* As₂Sn₂Sr [R3̄m]: HSE06 band gap of a free layer in HSE06 1.44 eV
* As₂BaMgPb [R3̄m]: HSE06 band gap of a free layer in HSE06 0.99 eV
* Mo2TeI2 [Cmcm]: HSE06 band gap of a free layer in HSE06 0.86 eV
* As₂BaPb₂ [R3̄m]: HSE06 band gap of a free layer in HSE06 1.02 eV
* As₂Ba₂OPb₂ [R3̄m]: HSE06 band gap of a free layer in HSE06 1.97 eV
* I₆In₆Pb₁₁SnTe₁₂ [Cm]: the single-layer tool (HSE06, on r²SCAN+rVV10's structure) band gap of a free layer in HSE06 1.23 eV
* AlSi₆C₆NH [P3̄m1], orbitals: Al C H N Si: the single-layer tool (HSE06, on r²SCAN+rVV10's structure) band gap of a free layer in HSE06 0.95 eV
* IMo₂TaTe₅ [Pmmn], orbitals: I Mo Ta Te: the single-layer tool (HSE06, on r²SCAN+rVV10's structure) band gap of a free layer in HSE06 1.42 eV